With TASK, we obtain for V_O with added H near the a-Al₂O₃/a-SiO₂ interface (at a depth of 0.5 Å in amorphous SiO₂ from interface 1) (remark: one site in one model; a metastable level in HSE06; the defect moves or rebonds away from this site; includes a wider rearrangement of the stack; an unsure charge correction; the same calculation in HSE06 missed its lab check) a (+1/0) charge transition level above the VBM of amorphous Al₂O₃ of 4.44 eV.